First-principles data

- MnP-type NiSi (Pnma), +2% biaxial strain in the (100) plane: HSE03 lowest optical phonon at the zone centre (negative if imaginary) 147.9 cm⁻¹
- Cs5H4F (R-3m): SevenNet-l3i5 (machine-learned potential) bulk modulus 8 GPa
- La2Ag2SiSn (P3m1): DFT-LDA density of states within about 0.2 eV of the Fermi level 0.268 states/eV per atom
- La4Pd2Zn2BC (I4/mmm), uniaxially strained by +2.4% along [100], zero transverse strain: optB88-vdW density of states within about 0.2 eV of the Fermi level 0.690 states/eV per atom